First-principles data

According to r2SCAN meta-GGA, La3Ga4 [Immm] has an elastic stiffness C44 of 25.4 GPa, an elastic stiffness C55 of 21.4 GPa and an elastic stiffness C66 of 53.0 GPa.